1. MgCu<sub>2</sub>ZnO<sub>4</sub> (magnesium copper zinc oxide) (Pmmm, #47): PBE+U (remark: doubtful: it includes the strain energy of another functional's geometry) energy of mixing from Mg3ZnO4 and Cu3ZnO4 in the Pmmm structure -32.15 meV/atom